{"compound": "CdO(0001)", "space_group": "P63/m", "system": "3.7 Å film", "method": "vdW-DF2", "ionization potential [eV]": 6.38}
{"compound": "Co2Ni4Cu3Pt", "space_group": "C2", "method": "PET-OMat-S (machine-learned potential)", "shear modulus (Hill average) [GPa]": 76.99, "Young's modulus (Hill average) [GPa]": 202.9, "highest zone-centre vibration of the computed cell [cm⁻¹]": 276.8, "energy of mixing from CoNi2Cu2 and CoNi2Pt2 in the Imm2 structure [meV/atom]": -12.48, "Poisson's ratio (Hill average)": 0.318, "longitudinal speed of sound in a polycrystal [km/s]": 5.224}